1. orthorhombic RhNi5Fe6 (Cmmm, #65): r²SCAN volume 11.5 Å^3/atom
2. tetragonal CuZr4Ge (P4/mcc, #124), spin-orbit: if heavy: isotropic Eliashberg theory in r²SCAN isotropic Eliashberg Tc 7.6 K
3. hexagonal AuK5P2 (P63/mmc, #194): r²SCAN formation enthalpy -0.50 eV atom⁻¹
4. rhombohedral KBO2 (R-3c, #167): r²SCAN+rVV10 density 2.48 g/cm³, energy above the lowest-energy combination of other phases -48 meV/atom, cohesive energy 5.71 eV atom⁻¹; vs measured: density 2.3 g/cm³ (298 K)
5. tetragonal In4Au3La (P4/mmm, #123): r²SCAN+rVV10 formation enthalpy -0.54 eV atom⁻¹
6. hexagonal Ba3NaO (P63/mmc, #194): r²SCAN volume 41.8 Å^3/atom
7. orthorhombic BaBe2B2O6 (Fddd, #70): Boltzmann equation in r²SCAN relative coherence contribution to the lattice thermal conductivity at 300 K (BTE, r2SCAN) 12.77 %, mean phonon Γ/ω (r2SCAN, 300 K) 2.2 %, average lattice thermal conductivity at 300 K from the Boltzmann transport equation with r2SCAN 4.37 W/(m·K)
8. orthorhombic BiSbSe3 (Pnma, #62), start: r²SCAN, carriers: holes: G₀W₀@r²SCAN, with spin-orbit coupling where it matters, averaged at 300 K, over all directions G₀W₀ mean hole effective mass mh* 1.28 m_0
9. (111)-oriented monoclinic ZnAgLaAs2 surface (P2/m, #10): r²SCAN+rVV10 surface energy 0.64 J m-2
10. (100)-oriented tetragonal double perovskite GaSr2SbO6 surface: r²SCAN surface energy 1.39 J m-2
11. Ga2SeS (Pnma): r²SCAN+rVV10 wavenumber of the lowest optical phonon at the Γ point 19 cm⁻¹, highest Γ-point phonon frequency including LO–TO splitting 346 cm⁻¹, static dielectric constant perpendicular to the layers 5.63
12. Sr3Ag2O5 (I-4m2), temperature: 300: Boltzmann equation in r²SCAN mean ratio of phonon line width to phonon frequency at 300 K (DFT-BTE, r2SCAN) 3.98 %, relative coherence contribution to the lattice thermal conductivity at 300 K (BTE, r2SCAN) 12.23 %
13. monoclinic ordered MoAs1.5P0.5 (Cm, #8): r²SCAN volume 16.3 Å^3/atom
14. tetragonal SnMgAg2S4 (P-42m, #111): r²SCAN+rVV10 volume 23.5 Å^3/atom
15. MnPdF6 (R-3): r²SCAN modulus of rigidity (G) 29 GPa, elastic modulus (E) 71 GPa
16. (105)-oriented orthorhombic Nd5AsSe4 surface (Immm, #71): r²SCAN surface energy 0.59 J m-2
17. (110)-oriented monoclinic Sc2GeO5 surface (C2/c, #15): r²SCAN+rVV10 surface energy 1.20 J m-2
18. monoclinic ThBa2Li2S5 (C2/m, #12): r²SCAN+rVV10 K0 45 GPa
19. (11-20)-oriented rhombohedral ordered ZnSe0.75S0.25 surface (R3m, #160): r²SCAN+rVV10 IP 6.03 eV
20. cubic Tl5LiO8 (F-43m, #216): Boltzmann equation in r²SCAN (remark: without scattering by electrons) κL anisotropy (max/min) at 300 K from the r²SCAN phonon BTE 1.00, minimum principal component of κph(300 K) from the BTE at the r²SCAN level 3.12 W/(m·K), avg. lattice thermal conductivity (LTC) at 300 K with the r2SCAN meta-GGA 3.12 W/(m·K)
21. monoclinic VTi2O5 (C2/c, #15), element: V: PBEsol+U+V (U and V by linear response) PBEsol+U+V max. site moment 2.20 μ_B
22. tetragonal GaAg2BO4 (I-4, #82): r²SCAN+rVV10 density 6.73 g/cm³, energy above the lowest-energy combination of other phases 75 meV/atom, cohesive energy 4.90 eV atom⁻¹
23. orthorhombic CrBaN2 (Cmce, #64): r²SCAN largest site-resolved magnetic moment 1.03 μ_B, magnetization 0.00 T, absolute spin polarisation at the Fermi level 0.00 %, FM stabilisation energy against the most favourable competing order -81 meV per magnetic atom
24. rhombohedral WGd6O12 (R-3, #148): r²SCAN phonon mean free path at which the normalized cumulative κL reaches 0.5 (BTE with r2SCAN, T = 300 K) 45.7 nm, four-phonon contribution to the total scattering rate of heat-carrying phonons at 300 K (BTE, r2SCAN) 8.3 %
25. tetragonal DySF (P4/nmm, #129): the Bethe-Salpeter equation (on r²SCAN's bands) BSE-calculated electron–hole binding energy of the lowest-lying spin-singlet exciton 0.146 eV, ΔEST 9.0 meV, energy of the first non-dark singlet exciton relative to the lowest singlet 89 meV
26. orthorhombic BaSbTe3 (P212121, #19): r²SCAN modulus of rigidity (G) 13 GPa, elastic modulus (E) 34 GPa
27. tetragonal Y4S5 (I4/m, #87): LDA formation enthalpy -2.24 eV atom⁻¹
28. cubic InAuZr (F-43m, #216): HSE HSE06 BTE lattice thermal conductivity κL in the best-conducting direction at 300 K 13.61 W/(m·K), HSE06 gain in phonon thermal conductivity at 300 K on removing isotope scattering 1.04 %
29. rhombohedral As2TeS2 (R-3m, #166): HSE computed band-gap energy 1.01 eV
30. La4GeTe3 (I4/mmm): r²SCAN modulus of rigidity (G) 31 GPa, elastic modulus (E) 80 GPa
31. monoclinic GaMgAgSe3 (Cm, #8): ensemble Monte Carlo (on r²SCAN's valleys corrected by HSE06) electron velocity roll-off from the peak field Ep to 2E_p 21 %, electron peak velocity v_peak 1.83 10⁷ cm/s, electric field to reach 90% of the maximum electron drift velocity 25 kV/cm, Monte Carlo electron mobility along the field 830 cm2/V·s, field strength at which the electron drift velocity vd peaks 35 kV/cm, ensemble-averaged electron energy at a field strength of 100 kV/cm 0.761 eV
32. scheelite-type WBaO4: r²SCAN+rVV10 formation enthalpy -2.90 eV atom⁻¹; vs measured: formation enthalpy -402 kcal/mol, or -2.91 eV/atom (298 K)